| Formula | Space group | System | Functional | Result | lab value |
|---|---|---|---|---|---|
| NbNi | R$\bar{3}$m | NM calculation | r2SCAN meta-GGA | formation energy -0.20 eV per atom | NbNi (phase not stated): formation enthalpy -45.2 kJ/mol |
| (1 0 1)-oriented SrTh$_2$H$_6$ surface | Immm | - | r2SCAN meta-GGA | surface energy 0.86 J m-2 | - |